With DFT-r2SCAN, we obtain for CGaTa2 MAX phase (space group #194) a plasma energy ħω_p of 5.0 eV, a root mean square electron velocity on the Fermi surface of 0.59 ×10⁶ m/s, a spin-summed Fermi-level DOS of 0.39 per eV per atom, an electron-phonon coupling parameter λ_ep of 0.44, a transport EPC parameter of 0.46 and an energy below which phonons contribute 50% of the transport coupling constant λ_tr of 17 meV. Calculations on orthorhombic La4Ni2Rh (space group #43) with DFT-r2SCAN yield a plasma energy ħω_p of 2.2 eV, a root mean square electron velocity on the Fermi surface of 0.22 ×10⁶ m/s, a spin-summed Fermi-level DOS of 0.97 per eV per atom, an electron-phonon coupling parameter λ_ep of 1.39, a transport EPC parameter of 1.34 and an energy below which phonons contribute 50% of the transport coupling constant λ_tr of 6.9 meV. With DFT-PBEsol, we obtain for hexagonal MnNb3S6 (space group #182) a spin-resolved plasma frequency (majority channel) of 1.3 eV, a N(E_F) for majority spin of 0.34 per eV per atom, a majority-spin electron–phonon coupling constant λ of 0.56, a λ_tr (majority spin) of 0.61, a ħω_p (minority spin) of 0.70 eV and a Fermi-level DOS of minority-spin electrons of 0.025 per eV per atom. Calculations on orthorhombic GaNi2Y2 (space group #71) with DFT-r2SCAN yield a plasma energy ħω_p of 3.9 eV, a root mean square electron velocity on the Fermi surface of 0.44 ×10⁶ m/s, a spin-summed Fermi-level DOS of 0.56 per eV per atom, an electron-phonon coupling parameter λ_ep of 0.39, a transport EPC parameter of 0.40 and an energy below which phonons contribute 50% of the transport coupling constant λ_tr of 15 meV. With DFT-r2SCAN, we obtain for tetragonal B2Nb3Ru5 (space group #127) a plasma frequency along the a axis of 1.3 eV and a c-axis plasma frequency of 4.4 eV. With DFT-r2SCAN, we obtain for orthorhombic AlNi2Tb2 (space group #71) a plasma frequency along the a axis of 4.8 eV, a plasma energy ħω_p in the b direction of 2.9 eV and a c-axis plasma frequency of 3.9 eV. With DFT-r2SCAN, we obtain for tetragonal BaGaMg2Si (space group #107) a plasma energy ħω_p of 3.7 eV, a root mean square electron velocity on the Fermi surface of 0.65 ×10⁶ m/s, an electron–phonon coupling-weighted log-average phonon energy ħω_log of 16 meV, a λ-weighted rms phonon frequency √⟨ω²⟩ of 20 meV, a λ⟨ω²⟩ of 110 meV² and a phonon energy ħω where cumulative λ(ω) reaches λ/2 of 14 meV. With DFT-PBEsol, we obtain for tetragonal Pd2Si2U (space group #139) a plasma frequency per spin channel of 1.3 eV, a DOS at E_F per spin channel of 0.50 per eV per atom, an electron–phonon coupling constant λ for each spin channel of 0.15 and a transport electron-phonon coupling constant for each spin channel of 0.18. Calculations on Li2AgSn2 (space group I41/amd) with PBEsol + spin-orbit coupling yield a plasma energy ħω_p of 4.3 eV, a root mean square electron velocity on the Fermi surface of 0.78 ×10⁶ m/s, an electron–phonon coupling-weighted log-average phonon energy ħω_log of 12 meV, a λ-weighted rms phonon frequency √⟨ω²⟩ of 19 meV, a λ⟨ω²⟩ of 110 meV² and a phonon energy ħω where cumulative λ(ω) reaches λ/2 of 15 meV. With DFT-r2SCAN, we obtain for tetragonal BiLa5Te4 (space group #139) a plasma energy ħω_p of 4.2 eV, a root mean square electron velocity on the Fermi surface of 0.63 ×10⁶ m/s, an electron–phonon coupling-weighted log-average phonon energy ħω_log of 9.4 meV, a λ-weighted rms phonon frequency √⟨ω²⟩ of 11 meV, a λ⟨ω²⟩ of 41 meV² and a phonon energy ħω where cumulative λ(ω) reaches λ/2 of 9.4 meV. Calculations on LaAg2Si2 (space group I4/mmm) with DFT-r2SCAN yield a plasma energy ħω_p of 4.3 eV, a root mean square electron velocity on the Fermi surface of 0.74 ×10⁶ m/s, an electron–phonon coupling-weighted log-average phonon energy ħω_log of 18 meV, a λ-weighted rms phonon frequency √⟨ω²⟩ of 23 meV, a λ⟨ω²⟩ of 130 meV² and a phonon energy ħω where cumulative λ(ω) reaches λ/2 of 15 meV. Calculations on Y2Pd2In (space group P4/mbm) with DFT-r2SCAN yield a plasma energy ħω_p of 3.6 eV, a root mean square electron velocity on the Fermi surface of 0.45 ×10⁶ m/s, a spin-summed Fermi-level DOS of 0.52 per eV per atom, a transport EPC parameter of 0.45, an energy below which phonons contribute 50% of the transport coupling constant λ_tr of 10 meV and an energy below which phonons contribute half of the electrical resistivity at 77 K of 9.7 meV.